First-principles data

gas-phase oxidative addition Rh(hfac)(CO)2 + SiH2Cl2 -> Rh(SiH2Cl)(hfac)Cl(CO)2 (hfac = hexafluoroacetylacetonate), hfac: hexafluoroacetylacetonate / ωB97X-D3(BJ) (remark: a species has a lower, rearranged form) / Si–Cl distance in the product (broken bond): 2.85 Å / Mayer bond index for the cleaved Si-Cl bond in the product: 0.13 / Rh-Si distance in the product (new bond): 2.32 Å / BO_Mayer(Rh–Si) of the new bond in the product: 0.83 / Rh-Cl distance in the product (new bond): 2.31 Å / BO_Mayer(Rh–Cl) of the new bond in the product: 0.94
gas-phase ligand-exchange TS for RhCl(PF3)2 + SiH2I2 → RhI(PF3)2 + SiH2ClI, singlet path / ωB97X-D3(BJ) / r_Si–Cl (forming bond): 2.28 Å / Mayer bond order of the incipient Si···Cl bond: 0.71